Simulation summary

ordered Sn₀.₅Ge₀.₅O₂ in Cmmm by PBEsol → formation energy -1.74 eV/atom
Ir₄CoPtNi₂ in P4̄m2, (1,1) superlattice by HSE06 → density of states within about 0.4 eV of the Fermi level 0.758 states/eV per atom
TiCuAu in P6/mmm, (1,1) superlattice by r2SCAN → density 11.18 g/cm³, mean distance to the nearest neighbour 2.594 Å, lattice constant a 4.509 Å, lattice constant c 5.203 Å, mean distance from Au to its 11 nearest neighbours 2.773 Å, mean distance from Cu to its 11 nearest neighbours 2.767 Å
YGaSiGe in P4/mmm, 1 + 1 superlattice by SevenNet-0 (machine-learned potential) → volume 19.7 Å³/atom
CsAuHgTeSe in Aem2, (1,1) superlattice by PBEsol → volume 33.1 Å³/atom
ZnSnO₃, two-dimensional structure by BEEF-vdW → formation energy -1.41 eV/atom
HfVTe₄ in P3̄m1, (2,2) superlattice by LDA+SOC → density of states within about 0.4 eV of the Fermi level 0.661 states/eV per atom, largest spin moment on one atom 1.376 μB, largest orbital moment on one atom, in size 0.034 μB
ordered Nb₂Se₁.₅S₁.₅ in P1̄, (2,2) superlattice by HSE06 → volume 19.1 Å³/atom
NbVRe₂B₄ in Amm2 by r2SCAN → formation energy -0.55 eV/atom
ScNiZn in Imma by r2SCAN → volume 14.9 Å³/atom
CrSCl, two-dimensional structure, bilayer, parallel stacking, Cl over Cl by HISS → magnetic moment 1.00 μB/atom
AlGaB2N3Sb in R3m, 1 + 1 superlattice by r2SCAN+rVV10 → formation energy -0.42 eV/atom
HfZrSe2Te2 in P3m1, 1 + 1 superlattice by LDA → density of states within about 0.4 eV of the Fermi level 0.257 states/eV per atom
ordered Co₃Al₀.₅Ga₀.₅ in P4/mmm, (1,1) superlattice by MS-PBEl → density of states within about 0.4 eV of the Fermi level 0.558 states/eV per atom, spin polarisation near the Fermi level -35.82 %, largest spin moment on one atom 1.592 μB
CrFe₂Ru in I4̄m2 by LDA (remark: doubtful: it includes the strain energy of another functional's geometry) → formation energy 0.04 eV/atom
CeIrSi in I41md by TM → formation energy -0.89 eV/atom
CoPdPt₆Ge₄ in Pm by optB88-vdW → computed band gap 0.00 eV
Ru₃AsP in P3m1, (1,1) superlattice by MS-PBEl → density of states within about 0.4 eV of the Fermi level 0.616 states/eV per atom
Ti in P6/mmm by LDA → density of states within about 0.4 eV of the Fermi level 1.234 states/eV per atom
B19 WIr by OFR2 → density of states within about 0.4 eV of the Fermi level 0.646 states/eV per atom
BSe, sheet, two layers, parallel, Se over B by HSE06+D3 → ionization potential 6.03 eV
Nb₅V₅Pd₂ in Pmmm, (1,1) superlattice by r2SCAN → reflectance at 589 nm 63.53 %, refractive index at 193 nm 0.936, extinction coefficient at 193 nm 2.610
CrW₃ in Immm by r2SCAN → density 16.80 g/cm³, mean distance to the nearest neighbour 2.664 Å, lattice constant a 3.108 Å, lattice constant b 4.400 Å, lattice constant c 8.725 Å, mean distance from Cr to its 8 nearest neighbours 2.674 Å
LaZr₂Si in Cmcm by r2SCAN+D3(BJ) (remark: doubtful: it includes the strain energy of another functional's geometry) → formation energy -0.47 eV/atom